Computed values

cubic Rb$_{4}$IF$_{3}$ (Pm$\bar{3}$m) by WC -> harmonic average of the effective mass of holes over crystal directions 1.079 m₀
Ge3Si (P-4m2) by PBEsol (remark: doubtful: the gap is so narrow that the bands may be inverted) -> harmonic average of the effective mass of holes over crystal directions 0.085 m₀
cubic BN (F$\bar{4}$3m), +2.4% axial strain along [110] at fixed cross-section by non-SCC DFTB (tight binding) -> harmonic average of the effective mass of holes over crystal directions 0.628 m₀, strain energy per atom 7.041 meV/atom, longitudinal stress in uniaxial tension (+) or compression (−) 14.20 GPa
tetragonal AlB$_{2}$N$_{3}$ (I$\bar{4}$m2) by LDA (remark: doubtful) -> harmonic average of the effective mass of holes over crystal directions 0.818 m₀
tetragonal BaO$_{2}$ by r2SCAN -> harmonic average of the effective mass of holes over crystal directions 3.027 m₀
zincblende ZnSe (F$\bar{4}$3m), under 2 GPa pressure by AM05 -> harmonic average of the effective mass of holes over crystal directions 0.237 m₀; vs experiment: ZnSe (zincblende, F-43m) at ambient pressure: hole mass 0.6 m_e (300 K)
trigonal AlBN$_{2}$ (P3m1), uniaxially strained by -0.75% along [1$\bar{1}$00] by PBE -> harmonic average of the effective mass of holes over crystal directions 0.818 m₀, strain energy per atom 0.556 meV/atom, longitudinal stress in uniaxial tension (+) or compression (−) -2.599 GPa
calcite-type ScBO3 (R-3c), at 1.5 GPa by LDA (remark: doubtful) -> harmonic average of the effective mass of holes over crystal directions 1.639 m₀
rhombohedral GaScIn$_{2}$N$_{4}$ (R$\bar{3}$m) by LDA -> harmonic average of the effective mass of holes over crystal directions 0.446 m₀
tetragonal MgZnO$_{2}$ (P4/mmm), strained +4.5% in shear between [001] and [100] by PBEsol (remark: doubtful) -> harmonic average of the effective mass of holes over crystal directions 0.743 m₀
rocksalt MgO, uniaxially strained by +1.6% along [001] by PBEsol -> harmonic average of the effective mass of holes over crystal directions 0.837 m₀, strain energy per atom 1.685 meV/atom, longitudinal stress in uniaxial tension (+) or compression (−) 3.724 GPa
trigonal YAlN$_{2}$ (P3m1), (0001) biaxial strain, ε = +1.5% by r2SCAN (remark: doubtful) -> harmonic average of the effective mass of holes over crystal directions 2.642 m₀
rocksalt BaSe (Fm$\bar{3}$m), under 3 GPa pressure by PBEsol -> harmonic average of the effective mass of holes over crystal directions 0.434 m₀, Hill-averaged shear modulus G$_{H}$ 25.00 GPa, E$_{Hill}$ 64.87 GPa, elastic constant C$_{11}$ 126.7 GPa, elastic constant C$_{12}$ 16.78 GPa
sphalerite ZnTe, (001) biaxial strain, ε = -1.2% by LDA -> harmonic average of the effective mass of holes over crystal directions 0.170 m₀; vs experiment: unstrained ZnTe (zincblende, F-43m): hole mass 0.6 m_e
ScAlN2 (R3m), -0.8% uniaxial strain along [1-100] by PBEsol (remark: doubtful) -> harmonic average of the effective mass of holes over crystal directions 2.169 m₀
sphalerite-type CdTe, uniaxially strained by -1.5% along [001] by PBE -> harmonic average of the effective mass of holes over crystal directions 0.131 m₀, strain energy per atom 0.576 meV/atom, longitudinal stress in uniaxial tension (+) or compression (−) -0.330 GPa; vs experiment: unstrained CdTe (F-43m): hole mass 0.63 m_e